DFT results

At the PBEsol ΔSCF on r2SCAN+rVV10 geometries level, a Cl atom (bonded to Al, and to Hf of the surface) of intact adsorbed AlMe2Cl on fluorinated monoclinic HfO2(-111), with 18.3 F per nm² (coverage 0.76 per nm²) (remark: its lab check passed, but had no case like this; the surface is metastable, as it has a lower form; a bond of the surface opens) shows a Cl 2p3/2 BE (vs. E_vac of the adsorbate-free surface, one-point calibration to experiment) of 205.21 eV.